{"formula": "V2Ni9Al", "sg": "P4/mmm", "xc": "r²SCAN", "Bader volume averaged over V sites [Å^3]": 9.0, "Bader volume averaged over Ni sites [Å^3]": 12.0, "Bader volume averaged over Al sites [Å^3]": 5.2}
{"formula": "Ni3Ir", "sg": "Cmmm", "xc": "r²SCAN", "bulk modulus B [GPa]": 246}
{"formula": "PdF2", "sg": "P2_1/c", "xc": "r²SCAN", "enthalpy of formation [eV per atom]": -1.30, "experiment": "PdF2 (phase not stated): formation enthalpy = -112 kcal/mol (298 K)"}
{"formula": "Sc5Au4In", "sg": "P4/mmm", "xc": "r²SCAN", "enthalpy of formation [eV per atom]": -0.79}
{"formula": "VRuP", "sg": "P2_1/m", "case": "Ru-99 Mossbauer data", "xc": "r²SCAN", "average Mössbauer isomer shift (IS) referenced to ruthenium metal [mm/s]": -0.27}
{"formula": "Na2LuWO4(PO4)", "sg": "Ibca", "xc": "r²SCAN", "enthalpy of formation [eV per atom]": -2.74}
{"formula": "CeIn2GaBr6", "sg": "P2_1/c", "xc": "r2SCAN+U", "Bader volume averaged over Ce sites [Å^3]": 21.0, "Bader volume averaged over In sites [Å^3]": 32.2, "Bader volume averaged over Ga sites [Å^3]": 24.7, "Bader volume averaged over Br sites [Å^3]": 40.6}
{"formula": "C2H12F5N6Sb", "sg": "C2/m", "xc": "r2SCAN+rVV10", "electric field gradient Vzz at Sb [×10²¹ V/m²]": -35.5, "η of the EFG at Sb": 0.04, "absolute value of the nuclear quadrupole coupling constant of antimony [MHz]": 466, "highest nuclear quadrupole resonance frequency of antimony [MHz]": 140}
{"formula": "MgCoTeO6", "sg": "P312", "xc": "r2SCAN+U", "Bader volume averaged over Mg sites [Å^3]": 5.0, "Bader volume averaged over Co sites [Å^3]": 6.6, "Bader volume averaged over Te sites [Å^3]": 8.4, "Bader volume averaged over O sites [Å^3]": 12.5}
{"formula": "Sr2Au15Sn2", "sg": "R-3m", "xc": "r²SCAN", "electric field gradient Vzz at Sr [×10²¹ V/m²]": 3.76, "η of the EFG at Sr": 0.00, "absolute value of the nuclear quadrupole coupling constant of strontium [MHz]": 27.7, "highest nuclear quadrupole resonance frequency of strontium [MHz]": 4.62, "electric field gradient Vzz at Sn [×10²¹ V/m²]": -20.3, "η of the EFG at Sn": 0.00}
{"formula": "Cs2CdCr4O14·2H2O", "sg": "P-1", "xc": "r²SCAN", "energy above the hull (EAH) [meV/atom]": 0.0, "cohesive energy per atom [eV per atom]": 4.34, "density [g/cm3]": 3.32}
{"formula": "KZnInCl4", "sg": "P2_1/m", "xc": "r2SCAN+rVV10", "rate of change of the band gap with pressure [meV/GPa]": -84.1, "theoretical hydrostatic deformation potential of the gap (dE_g/dlnV) [eV]": 1.36, "theoretical logarithmic volume derivative of the minimum direct bandgap [eV]": 1.78, "B [GPa]": 16.2}